Calculated properties

Crystal; Symmetry; Theory; Result
Cs4PbCl6; R-3c; r2SCAN+rVV10; "principal component of the electric field gradient at the lead site -1.05 ×10²¹ V/m²; asymmetry parameter η of the Pb EFG tensor 0.00; principal component of the electric field gradient at the chlorine site 4.50 ×10²¹ V/m²; asymmetry parameter η of the Cl EFG tensor 0.23; Cl NQCC (absolute value) 8.88 MHz; frequency of the uppermost Cl NQR line 4.48 MHz"
PdSeY₂; Cmcm; r2SCAN; "modulus of rigidity 34.9 GPa; E 92.0 GPa; ν 0.32; ρ 6.45 g/cm^3; bulk modulus 84.4 GPa; elastic anisotropy (universal index) 0.95"
La3Mg2Ag; P4/mmm; r2SCAN; "real part of the dielectric function at 633 nm -7.0; imaginary part of the dielectric constant at a wavelength of 633 nm 15"
AgF₆IrRb; C2; r2SCAN; "energy above the convex hull 27 meV per atom; cohesion energy 3.71 eV atom⁻¹; ρ 4.78 g/cm^3; formation enthalpy with spin-orbit coupling -1.957 eV atom⁻¹"
C₄Nb₂TaTi; P2/m; r2SCAN; "Ta NQCC (absolute value) 194 MHz; frequency of the uppermost Ta NQR line 38.7 MHz"
InPt₂Zn; I4/mmm; r2SCAN; "reflectivity (450 nm) 47 %; reflectivity (550 nm) 42 %; reflectivity (633 nm) 56 %; reflectivity (650 nm) 58 %"
Al₂Ir₃Ti; P4/mmm; r2SCAN; "mean Bader charge on titanium atoms 1.57 e; mean Bader charge on iridium atoms -2.04 e; mean Bader charge on aluminum atoms 2.27 e"
PbIr4S8; C2; r2SCAN; ΔHf -0.56 eV atom⁻¹